Computed values

MoSi2 deposited by thermal ALD (Mo(PF3)6 pulse, then SiHCl3 pulse, then H2 pulse) on Mo/Si-terminated tetragonal MoSi2(110), doses: 10 Pa for 2 s then 100 Pa for 10 s then 100 Pa for 10 s, with 5 s purges
functional: a mean-field microkinetic model on RPBE//rev-vdW-DF2 (worse than guessing on published processes)
remark: this model missed its lab check; some by-products' volatility is assumed; no growth of MoSi2; that may be false, as this functional puts deposition too far uphill
net growth per cycle (GPC) of Mo at 400 °C: -0.13 atoms/nm²
net growth per cycle (GPC) of Si at 400 °C: -0.26 atoms/nm²

thermal ALD of Mo3Si on Si-terminated Mo3Si(110) from Mo((CH3)3CN)2(N(CH3)2)2, then SiH3Cl, doses: 10 Pa for 2 s then 100 Pa for 10 s, with 5 s purges
functional: a mean-field microkinetic model on rev-vdW-DF2 (worse than guessing on published processes)
remark: this model missed its lab check; growth from the precursor alone may be false; the model has no sink for the precursor's carbon, so any that stays limits growth; some by-products' volatility is assumed; saturation is unsure, as dense layers rebuild the surface; unlimited, CVD-like growth from an endless supply of gas, off the film's composition, with solid Si3N4 favoured; the precursor alone deposits more if its residues can form a compound
net growth per cycle (GPC) of Mo at 300 °C: 0.86 atoms/nm²
net growth per cycle (GPC) of Si at 300 °C: 1.7 atoms/nm²

Mo(N(CH3)2)4/HCOOH thermal ALD process for Mo on Mo(111), doses: 10 Pa for 2 s then 100 Pa for 10 s, with 5 s purges
functional: a mean-field microkinetic model on r2SCAN+rVV10//rev-vdW-DF2 (worse than guessing on published processes)
remark: this model missed its lab check; the model has no sink for the precursor's carbon, so any that stays limits growth; saturation is unsure, as dense layers rebuild the surface; self-limited growth, with solid C favoured
net growth per cycle (GPC) of Mo at 100 °C: 0.66 atoms/nm²
net growth per cycle (GPC) of Mo at 200 °C: 0.50 atoms/nm²
net growth per cycle (GPC) of Mo at 300 °C: 0.17 atoms/nm²
net growth per cycle (GPC) of Mo at 400 °C: 0.41 atoms/nm²